Pd5As (C2/m, monoclinic) by r²SCAN => area-weighted mean surface energy from the Wulff construction 1.38 J/m2, proportion of the equilibrium particle surface occupied by the dominant facet type 22 %, Wulff shape flatness 1.02, particle elongation (Gibbs–Wulff construction) 1.01, sphericity of the Wulff shape 0.96, formation energy of a 5-nanometer particle -0.110 eV per atom